Formula  Space group  System  Method  Remark  Result
CsVBr3  P6_3/mmc  no spin  GGA-PBE  doubtful: it includes the strain energy of another functional's geometry  relative energy vs. FM start 1295 meV per V atom
Si2CGe  R3m  -1.5% uniaxial strain along [0001]  DFT-LDA  -  density of states at the Fermi energy 0.186 states/eV per atom; avg. Fermi velocity v_F 7.290 10⁵ m/s; total energy per atom referenced to zero strain 1.723 meV/atom; uniaxial stress (tension positive) -2.673 GPa
IrCu2Ti  F-43m  -  SevenNet-0 (machine-learned potential)  -  volume 13.6 A^3/atom
LiBS2  I-42d  -  GGA-PBE  -  m_e* 0.43 m_e
moncheite (PtTe2)  -  -2% biaxial strain in the (10-10) plane  rev-vdW-DF2  -  average DOS within approximately ±0.2 eV of the Fermi level 0.432 states/eV per atom; total energy per atom referenced to zero strain 6.747 meV/atom; average in-plane normal stress (+ tensile, − compressive) -2.180 GPa
Al5GaP6  P31m  -  GGA-PBEsol  -  heat of formation -0.54 eV per atom
rock-salt BaSe  Fm-3m  -  SevenNet-0 (machine-learned potential)  -  polycrystalline longitudinal sound velocity 3.707 km s⁻¹; transverse sound velocity v_t of the polycrystalline aggregate 2.020 km s⁻¹; θ_D from elastic constants 201.6 K
TaGeSi  I4mm  +0.75% biaxial strain in the (001) plane  GGA-PBE  -  lattice strain perpendicular to the (001) planes -0.343 %
GeBi2SeTe3  -  2D sheet  MACE-MPA-0 (machine-learned potential)  -  average in-plane Young's modulus Y_2D 60.00 N/m
ScB2As3  P-3m1  -  r2SCAN+rVV10  -  average DOS within approximately ±0.4 eV of the Fermi level 0.496 states/eV per atom
Bi4PO4I  C2/m  +1.5% biaxial strain in the (001) plane, other dimensions held  revPBE+D3(BJ)  -  calculated minimum direct band gap 0.349 eV
TaNbV2O10  Pm  -  PET-OMat-S+D3(BJ) (machine-learned potential)  -  lowest zone-center optical phonon frequency (negative if imaginary) -418.7 1/cm